First-principles data

* gas-phase ligand exchange between ScBr3 and SiCl(CH3)3 to form ScBr2Cl and SiBr(CH3)3: transition-state theory with Eckart tunneling on ωB97M-V//ωB97X-D3(BJ) (remark: not checked against measurements; overstated, as the saddle lies below the reactants) log10 of the fraction of collisions leading to reaction at 100 °C (high-pressure limit) -5.1, log10 of the fraction of collisions leading to reaction at 200 °C (high-pressure limit) -5.2, log10 of the fraction of collisions leading to reaction at 300 °C (high-pressure limit) -5.3, log10 of the fraction of collisions leading to reaction at 400 °C (high-pressure limit) -5.4